Calculated properties

Mo(110) (clean surface), reaction [C4H9S]* + Mo(CO)6 → [C4H9S]Mo(CO)5* + CO at a full inhibitor layer of butanethiol (bound by BuSH → C4H9S* + ½ H2; 5.9 per nm²), less one molecule per cell,, A = 1.54 nm² per cell by r2SCAN+rVV10 (remark: not checked against measurements; from a constrained structure, not a true saddle) → transition-state energy relative to the separated reactants 1.99 eV, activation energy from the adsorbed state 2.50 eV